Simulation summary

formula  symmetry  theory  second-order elastic constant C11 [GPa]  second-order elastic constant C12 [GPa]  second-order elastic constant C13 [GPa]  second-order elastic constant C33 [GPa]  second-order elastic constant C44 [GPa]
Ba5Zn5In  P-6m2  r²SCAN  41.6  20.4  13.1  50.1  13.6